Simulation summary

Cu2 Hg1 Pb1 S4 (I-42m), external pressure of 3 GPa; DFT (LDA); density of states within about 0.2 eV of the Fermi level 0.239 states/eV per atom
Ag4 Ba1 Sb4 Sr3 (C2/m); DFT (r2SCAN); mean distance from the Ag site to its 3 nearest neighbours 2.773 Å